DFT results

At the DFT (PBEsol) level, ZrPbGeSiO8 [I-4, No. 82] shows a Zr2GeSiO8–Pb2GeSiO8 mixing energy (I-4 endmembers as reference) of -5.490 meV atom⁻¹.